Mg2Ga3AlO8 in R3m, no. 160, (0001) in-plane biaxial strain of -1.5% | r2SCAN (remark: without LO-TO splitting) | highest optical phonon frequency at Γ: 756 1/cm
Zn3CdSSe2Te in P1, no. 1, uniaxial strain ∥ [001]: +1.6%, transverse dimensions constant | PBEsol (remark: without LO-TO splitting) | highest optical phonon frequency at Γ: 283 1/cm
Be4SO3 in Amm2, no. 38, +2% biaxial strain in (001), no Poisson relaxation | r²SCAN+D3(BJ) (remark: without LO-TO splitting) | highest optical phonon frequency at Γ: 893 1/cm
InGa3PSb3 in P3m1, +1% uniaxial strain along [0001] | r2SCAN (remark: without LO-TO splitting) | highest optical phonon frequency at Γ: 335 1/cm